{"formula": "SiO₂(101) (α-cristobalite, 4.9 single silanols/nm²)", "case": "loss peak (mostly the O-H stretch of weakly hydrogen-bonded OH bonded to Si; the lower in wavenumber of 2 such) in the infrared difference spectrum (after less before, reacting groups only, field normal to the surface, 20 cm-1 line width) of the step O-H* + HfCp(NMe2)3 → O-Hf(C5H5)(NMe2)2* + HNMe2, cell covering 1.6 square nanometres", "xc": "r2SCAN+rVV10", "remark": "not checked against measurements; the product may have lower forms", "infrared intensity lost (per cell, as that of one line of the same height) [km/mol]": 36}